Within LAK on r2SCAN geometries, an H atom (of a hydroxyl; nearest O at 0.974 and 2.08 Å; its O has In at 2.17 Å (which has 6 O), In at 2.20 Å (6 O), In at 2.27 Å (6 O)) at an O vacancy holding two H (charge +2; as one H on metal and a hydroxyl; the missing O was bonded to 1 In and 2 Ga; nearest metals Ga at 2.0 Å, Ga at 2.1 Å, In at 2.4 Å, In at 3.0 Å and Ga at 3.7 Å) in amorphous In-Ga oxide (In:Ga = 2:1) (remark: such values missed their lab check, which had only other elements; a learned potential made the glass) is found to have a C_Q (e²qQ/h) of ²H of 0.271 MHz and a η (EFG) of 0.01.